r²SCAN predicts that the (21-30) surface of Zr6NiSb2 in P-62m, #189 (treated as non-magnetic) has a surface energy of 1.70 J/m^2. r²SCAN gives Ba2MnO3 in C2/c, #15 an E_f of -2.56 eV per atom. r²SCANh predicts that Cu16SnSi7Se16S8 in Pm has a computed E_gap of 1.42 eV. r²SCAN predicts that a neutral Pd vacancy in LaMg2Pd in Cmcm (Pd-rich) has an E_f of 2.26 eV. r²SCANh predicts that BaSn3O4 in P-62c, #190 has a magnetic moment per atom of 0.00 μB/atom. r²SCAN+rVV10 gives TaS3 in C2/m, #12 a magnetic moment per atom of 0.00 μB/atom. the study of a defect (r²SCAN, against HSE06's band edges) predicts that a Sb interstitial defect (Sb_i) in Si2BAs in I-42d, #122 has a ΔH_f of the defect at E_F = E_VBM + E_g/2 in its most favorable growth limit of 6.31 eV and an interstitial formation energy at mid-gap (elemental reference) of 6.31 eV. r²SCAN+rVV10 gives La5RuSn2 in Pbam, #55 a computed E_gap of 0.00 eV. r²SCAN predicts that the (10-11) surface of Hf2AuAl3 in R-3m, #166 has an E_ad of H using r²SCAN of -0.77 eV. r²SCAN+rVV10 gives Ag4Hg3Sn2Se9 in P1 an E_f of -0.26 eV per atom. r²SCAN+rVV10 gives Ni3Zn in Pm-3m a mass density of 9.20 g/cc, an energy above the convex hull of competing phases of 22 meV atom⁻¹, a cohesive energy of 4.21 eV per atom and an electronic DOS g(E_F) of 0.62 per eV per atom. HSE06 predicts that Y16Bi15RuO48 in P1 has a computed E_gap of 2.42 eV.